Computed values

According to r2SCAN, the (11-20) surface plane of hcp Re (8.3 Å slab) has a work function φ of 4.50 eV. Experimentally, the (11-20) surface of Re (P63/mmc) has a work function of 5.08 eV (single crystal, (11-20) face, clean surface, field emission).